Computed values

| Compound | Space group | Case | Theory | Remark | Result |
|---|---|---|---|---|---|
| adsorbed CH$_{3}$CH$_{2}$CH$_{2}$CH$_{3}$ on the Al-terminated γ-TiAl(110) surface | - | - | rev-vdW-DF2 | this method missed its lab check | adsorption energy (negative values indicate binding) -0.34 eV; formation energy relative to CH$_{4}$(g) and H$_{2}$(g) 1.61 eV |
| the reaction SiICH3* → CH3* + SiI* on Si-terminated PtSi(011) (axes b < a < c) | - | - | optB88-vdW//rev-vdW-DF2 | not checked against measurements | reaction energy with each species adsorbed separately -0.50 eV |
| reaction Mo(CH$_{2}$CHCH$_{2}$)* + H* → Mo* + CH$_{3}$CHCH$_{2}$* on Mo(321) | - | - | rev-vdW-DF2 | the saddle is only one stage's, and another may be higher; DFT didn't follow the whole path | Mo-C bond length in the transition state (breaking bond) 2.40 Å; C-H bond length in the transition state (forming bond) 1.54 Å; ν$_{imag}$ of the transition state (magnitude, slab frozen) 1021 cm^-1; transition-state net Bader charge of the adsorbate -0.74 e; ZPE difference between transition state and initial state -0.02 eV |
| Si cluster model SiH(OH)$_{2}$-SiH$_{3}$ undergoing Si-Si oxidation by aqueous peroxyacetic acid | - | 3 further explicit waters, etchant at 1 mol/L, multistep oxidation | PBE0-D3(BJ)/SMD//B3LYP-D4 | this method missed its lab check | largest free energy barrier at 25 °C measured from the reactants or any preceding minimum 64.0 kJ/mol; per-bond log10 TST rate (rate in s⁻¹) for 1 M etchant at T = 25 °C 1.6 |
| amorphous Ta2O5 with 4.7 OH per nm² | - | reaction O-H* + HfCp(NMe2)3 → O-Hf(C5H5)(NMe2)2* + HNMe2 (first ligand exchange), 1.27 nm² cell | HSE06-D3(BJ)//r2SCAN+rVV10 | r2SCAN+rVV10 missed its lab check on barriers; no saddle was found; one patch of a glass that a learned potential made; the barrier from the intact adsorbed state is unknown | largest energy rise from any state to any later state along the reaction coordinate, including product desorption 0.87 eV |
| atomic H adsorbed on Ru(10-15) precovered with 1.8 PhEt per nm² | - | 1.69 nm² cell, PhEt: ethylbenzene | rev-vdW-DF2 | - | nearest surface Ru distance from adsorbate H 1.80 Å |
| gas-phase reaction GeMe3(acac) → GeMe3 + acac | - | acac: acetylacetonato | PBE0-D3(BJ) | not checked against measurements | reaction enthalpy for bond cleavage at 298 K 312.6 kJ/mol; reaction entropy at 298 K and 1 bar 195 J/(mol K) |
| amorphous InGaZnO4 of low density (4.75 g/cm³) | - | Ga atom (bonded to 4 O; 3.16 Å from the defect) at interstitial H (charge +1; as a hydroxyl; nearest metals Zn at 2.4 Å, In at 2.5 Å, Zn at 2.8 Å, Zn at 2.9 Å and Ga at 3.2 Å) | LAK on r2SCAN geometries | such values missed their lab check; a learned potential made the glass; includes a lasting rearrangement of the glass | ⁷¹Ga quadrupole coupling constant (C_Q) 21.2 MHz |
| gas-phase reaction Ta(SiH3)F4 → Ta(SiH3)F3 + F | - | - | PBE0-D3(BJ) | - | reaction enthalpy for bond cleavage at 298 K 564.1 kJ/mol; reaction entropy at 298 K and 1 bar 157 J/(mol K) |
| the gas-phase ion-pair formation e⁻ + Re(OMe) → Re⁺ + OCH3⁻ + e⁻ | - | - | ωB97M-V//ωB97X-D3(BJ) | not checked against measurements; unsure, as CCSD(T) disagrees | reaction threshold energy from thermochemistry at 0 K 9.25 eV |
| reaction Rh(acac)(CO)2* → Rh(CO)2* + acac* on Rh(111) precovered with 10.2 Si per nm² | - | 1.57 nm² cell, acac: acetylacetonate | harmonic transition-state theory on optB88-vdW//rev-vdW-DF2 | the same calculation in rev-vdW-DF2 missed its lab check on clean surfaces' barriers; may be too fast, as any rise to the separated fragments isn't counted | log10 k$_{f}$(200 °C) in s⁻¹ 10.9; log10 k$_{f}$(300 °C) in s⁻¹ 11.3; log10 k$_{f}$(400 °C) in s⁻¹ 11.7; log10 of the reactive sticking coefficient at 300 °C 0.0 |
| unpassivated germanium (100) in the p(2×2) tilted-dimer structure | - | C atom (bonded to H and 2 C; one of 5 alike) of intact adsorbed aniline, coverage 0.78 per nm² | r2SCAN on r2SCAN+rVV10 geometries | - | Bader charge on C in the ground state -0.07 e; full span of initial-state C 1s XPS shifts within the set of like atoms (highest − lowest) 0.17 eV |
| aminated monoclinic HfO2(001), with 3.8 bridging NH2 and 3.8 bridging OH per nm² | - | reaction N-H* + HfCl4 → N-HfCl3* + HCl (first ligand exchange), 1.06 nm² cell | r2SCAN+rVV10 | this method missed its lab check on barriers; other bonds change too | activation energy with respect to the adsorbed reactant 1.87 eV; ΔE‡ measured from the infinitely separated reactants -0.52 eV; energy barrier of the reverse surface reaction, from adsorbed products 0.07 eV; overall barrier height, largest energy difference between any state and a later, higher one, counting desorption 2.16 eV |
| clean Si(001)-2×1 | - | reaction AsH2C(CH3)3(g) → AsHC(CH3)3* + H* (dissociative adsorption; AsHC(CH3)3 goes to the Si atom and H to the Ge atom) at the two atoms of one dimer (bare Si and bare Ge), 2.36 nm² cell | HSE06-D3(BJ)//r2SCAN+rVV10 | r2SCAN+rVV10 missed its lab check on barriers | activation energy with respect to the adsorbed reactant 0.84 eV; ΔE‡ measured from the infinitely separated reactants -0.97 eV; energy barrier of the reverse step 1.34 eV |
| gas-phase reaction Ta(NtBu)(NMe2)3 + H2O → Ta(NtBu)(NMe2)2(OH) + HNMe2 | - | - | r2SCAN-D4//PBE0-D3(BJ) | not checked against measurements | reaction enthalpy ΔH$_{r}$ at T = 298 K -49.1 kJ/mol |
| N1 V8 | P4$_{2}$/mnm | r2SCAN structure | r²SCAN | - | a-axis ρ₀λ figure of merit in the constant-mean-free-path approximation 13.4 ×10⁻¹⁶ Ω m²; resistivity–mean free path product for transport along c, constant-λ approximation 5.99 ×10⁻¹⁶ Ω m²; constant-mean-free-path ρλ (harmonic mean over the three principal axes) 9.47 ×10⁻¹⁶ Ω m² |
| WOF$_{2}$* → WF$_{2}$* + O* on the Si-terminated tetragonal WSi$_{2}$(112) surface | - | - | r2SCAN+rVV10//rev-vdW-DF2 | this method puts whole depositions too far uphill; the surface itself rearranges | reaction energy with each species adsorbed separately -0.23 eV |
| one Ne atom on free-standing pristine monolayer 1T-HfS2 | - | - | transition-state theory on RPBE-D3(0) on r2SCAN+rVV10 geometries | not checked against measurements; bonds of the sheet break open; may not be converged; rough, by a factor of ten or more; no tunnelling | log10 of the permeation rate per pore in s⁻¹ from the gas at 1 bar and 25 °C -66.1; log10 of the permeation rate per pore in s⁻¹ from the gas at 1 bar and 400 °C -25.8 |
| atomic Cl adsorbed on fluorinated rutile GeO2(110), with 5.6 terminal F and 5.6 bridging F per nm² | - | coverage 0.93 per nm² | r2SCAN+rVV10 | not checked against measurements; depends on the slab's thickness | E$_{ads}$ (negative for stable adsorption) -0.20 eV; adsorption energy relative to ½ Cl$_{2}$ 1.11 eV |
| cleavage of hydrogen from surface-bound CH$_{3}$CHCH, with CH$_{3}$CCH and H both staying adsorbed, on NbSi$_{2}$(10$\bar{1}$2) terminated by silicon | - | - | r2SCAN+rVV10//rev-vdW-DF2 | not checked against measurements | reaction energy with each species adsorbed separately -0.24 eV |
| clean (110) facet of W | - | reaction SiH3(NSi2H6) → SiH2(NSi2H6)* + H*, 1.13 nm² cell, gas at 10 Pa | transition-state theory on r2SCAN+rVV10 | this method missed its lab check on sticking probabilities; assumes that the H is carried off | log10(r$_{net}$ / s⁻¹) per site at 150 °C, competing reactions neglected 4.4; log10(r$_{net}$ / s⁻¹) per site at 250 °C, competing reactions neglected 4.3; log10(r$_{net}$ / s⁻¹) per site at 350 °C, competing reactions neglected 4.3; log10(r$_{net}$ / s⁻¹) per site at 450 °C, competing reactions neglected 4.3 |
| subsurface interstitial H under the Ni-terminated δ-Ni2Si(100) surface | - | axes b < a < c, 1.9 H atoms/nm², most stable site up to 2.15 Å deep | rev-vdW-DF2 | - | maximum host-atom displacement 0.81 Å; elastic energy of the host crystal 0.38 eV |
| CO$_{2}$ on amorphous Al$_{2}$O$_{3}$ with fluorine at 7.2 per nm² | - | coverage 0.90 per nm², intact | ωB97M-V//r2SCAN+rVV10 | not checked against measurements; one small patch, and a learned potential made the glass; the surface is metastable, as it has a lower form | E$_{ads}$ (negative for stable adsorption) -0.58 eV |
| Sb on In's site beside a vacancy of Se in free-standing monolayer InSe | - | - | rev-vdW-DF2 | a lower bound, as the guest's own compounds aren't counted; not checked against measurements | ΔH$_{f}$(q = 0), In-rich, Sb referenced to its elemental solid 1.98 eV; ΔH$_{f}$(q = 0), Se-rich, Sb referenced to its elemental solid 1.98 eV |